Calculated properties

[r2SCAN] α-phase Al2O3(0001), bare before modification, O replaced by 2 F, 0.7 per nm², recoil ejection of F from the surface, momentum imparted along the outward normal to F lying 2.33 Å below the uppermost atom and held to the surface by 3 F-Al bonds, 1.37 nm² surface cell at 0 K (remark: not checked against measurements): E_removal (neutral F to infinite separation, unrelaxed) = 7.89 eV
[RPBE on r2SCAN geometries] initially clean Mo(110) with 4.8 Cl atoms added per nm², recoil ejection of Cl from the surface, momentum imparted along the outward normal to Cl lying 0.01 Å below the uppermost atom and held to the surface by 3 Cl-Mo bonds, 0.84 nm² surface cell at 0 K (remark: the same calculation in r2SCAN missed its lab check on differences between elements' cohesive energies): E_removal (neutral Cl to infinite separation, unrelaxed) = 3.97 eV
[r2SCAN+rVV10 on r2SCAN geometries] initially clean W(110) with 28.3 F atoms added per nm², recoil ejection of F from the surface, outward normal impulse on an outermost fluorine atom bound to 1 surface tungsten atom, 0.85 nm² simulation cell at 0 K (remark: the same calculation in r2SCAN missed its lab check on differences between elements' cohesive energies): E_removal (neutral F to infinite separation, unrelaxed) = 6.48 eV
[r2SCAN] initially bare monoclinic HfO2(-111), then modified (O replaced by 2 Br: 3.1 per nm²), recoil ejection of Hf from the surface, kick along the outward normal to the Hf atom, which has 5 Hf-O and 2 Hf-Br bonds to the surface and lies 2.43 Å below the highest atom, 1.31 nm² cell at 0 K (remark: not checked against measurements): E_removal (neutral Hf to infinite separation, unrelaxed) = 23.29 eV
[r2SCAN+rVV10 on r2SCAN geometries] Cl-modified TiN(100) (N → 3 Cl, 2.8 per nm²), initially bare, recoil ejection of TiCl4 from the surface, outward-normal kick to the whole TiCl4 group incl. shared ligands, 1 Ti-N and 4 Cl-Ti bonds to the surface, Ti 0.48 Å below the highest atom, 0.71 nm² cell, 0 K (remark: not checked against measurements): unrelaxed removal energy of neutral TiCl4 (all atoms fixed) = 8.18 eV
[RPBE on r2SCAN geometries] initially clean Al(111) with 21.8 O atoms added per nm², recoil ejection of O from the surface, topmost O, bonded to 3 Al atoms of the slab, initial velocity along the outward normal, 0.83 nm² supercell, T = 0 K (remark: the same calculation in r2SCAN missed its lab check on differences between elements' cohesive energies): E_removal (neutral O to infinite separation, unrelaxed) = 8.75 eV
[PBEsol on r2SCAN geometries] clean amorphous InGaZnO4 surface, recoil ejection of Zn from the surface, momentum imparted along the outward normal to Zn lying 1.55 Å below the uppermost atom and held to the surface by 3 Zn-O bonds, 1.16 nm² surface cell at 0 K (remark: not checked against measurements; a learned potential made the glass): E_removal (neutral Zn to infinite separation, unrelaxed) = 6.81 eV
[r2SCAN+rVV10 on r2SCAN geometries] 4H-polytype SiC(000-1) with a full layer of H, one on each top C atom, recoil ejection of Si from the surface, momentum imparted along the outward normal to Si lying 1.70 Å below the uppermost atom and held to the surface by 4 Si-C bonds, 0.98 nm² surface cell at 0 K (remark: not checked against measurements): E_removal (neutral Si to infinite separation, unrelaxed) = 13.40 eV
[PBEsol on r2SCAN geometries] bare Ru(10-10), recoil ejection of Ru from the surface, kick along the outward normal to the Ru atom, which has 10 Ru-Ru bonds to the surface and lies 0.68 Å below the highest atom, 0.92 nm² cell at 0 K (remark: the same calculation in r2SCAN missed its lab check on differences between elements' cohesive energies): E_removal (neutral Ru to infinite separation, unrelaxed) = 9.93 eV
[HSE06 on r2SCAN geometries] initially bare Ge(100), with buckled dimers (p(2×2)), then modified (added F: 12.5 per nm²), recoil ejection of F from the surface, kick along the outward normal to the F atom, which has 1 F-Ge bond to the surface and is outermost, 1.28 nm² cell at 0 K (remark: the same calculation in r2SCAN missed its lab check on differences between elements' cohesive energies): E_removal (neutral F to infinite separation, unrelaxed) = 4.73 eV
[HSE06 on r2SCAN geometries] amorphous SiO2 with 1.4 free OH per nm², recoil ejection of Si from the surface, kick along the outward normal to the Si atom, which has 4 Si-O bonds to the surface and lies 1.27 Å below the highest atom, 1.45 nm² cell at 0 K (remark: not checked against measurements; a learned potential made the glass): E_removal (neutral Si to infinite separation, unrelaxed) = 19.54 eV
[PBEsol on r2SCAN geometries] Si(111), with one H on each top Si atom, then modified (added HCl: 3.5 per nm²), recoil ejection of SiH3 from the surface, kick along the outward normal to the group SiH3 as a whole, which has 1 Si-Si bond to the surface and whose Si lies 0.89 Å below the highest atom, 1.15 nm² cell at 0 K (remark: the same calculation in r2SCAN missed its lab check on differences between elements' cohesive energies): unrelaxed removal energy of neutral SiH3 (all atoms fixed) = 3.19 eV
[HSE06 on r2SCAN geometries] monolayer of MoS2, then modified (added O: 5.7 per nm²), recoil ejection of S from the surface, kick along the outward normal to the S atom, which has 2 S-Mo and 1 S-S bonds to the surface and lies 4.55 Å below the highest atom, 1.40 nm² cell at 0 K (remark: not checked against measurements): E_removal (neutral S to infinite separation, unrelaxed) = 4.88 eV
[RPBE on r2SCAN geometries] uncovered Cu(100) substrate, recoil ejection of Cu from the surface, Cu recoil launched 50° from the outward surface normal at a random unobstructed azimuth, the Cu being outermost with 8 Cu-Cu bonds to the surface, 1.01 nm² simulation cell, 0 K (remark: the same calculation in r2SCAN missed its lab check on differences between elements' cohesive energies): E_removal (neutral Cu to infinite separation, unrelaxed) = 3.43 eV
[PBEsol on r2SCAN geometries] rearranged form of amorphous Si3N4 with NH2 and NH, then modified (added HF: 3.4 per nm²), recoil ejection of SiF(NH2) from the surface, kick along the outward normal to the group SiF(NH2) as a whole, which has 2 Si-N bonds to the surface and whose Si lies 2.02 Å below the highest atom, 1.16 nm² cell at 0 K (remark: not checked against measurements; a learned potential made the glass): unrelaxed removal energy of neutral SiF(NH2) (all atoms fixed) = 8.62 eV
[r2SCAN] slab of Si0.5Ge0.5(100)-(2×1) with each dimer atom capped by a single H and HCl subsequently added at an areal density of 4.9 nm⁻², recoil ejection of SiHCl2 from the surface, surface-normal impulse toward the vacuum on all of SiHCl2, linked to the slab by 1 Si–Ge bond, its Si located 2.42 Å below the uppermost atom, 1.22 nm² cell at 0 K (remark: not checked against measurements): unrelaxed removal energy of neutral SiHCl2 (all atoms fixed) = 2.45 eV